Calculated properties

Formula & Space group & Method & Remark & ΔE_mix vs. P63/mmc NbCo2 and P63/mmc NbNi2 [meV/atom] \\
\hline
Ni5Co3Nb4 & Amm2 & r2SCAN & doubtful: it includes the strain energy of another functional's geometry & 6.448 \\